1. amorphous In2O3, In atom (bonded to 6 O at 2.10 to 2.30 Å), defect-free, quenched sample 3: LAK on r2SCAN geometries (remark: such values missed their lab check, which had only other elements; a learned potential made the glass) ¹¹⁵In nuclear quadrupole coupling constant (C_Q) -210 MHz